crystal, space group, case, method, remark, average distance between the defect N atom and 3 neighboring Sc atoms [Å]
cubic Sc2O3, Ia-3, "N on O's site next to a vacancy of Sc, charge -3, C1 symmetry", RPBE at r2SCAN's lattice, "the defect has a further local mode, which wasn't calculated", 2.085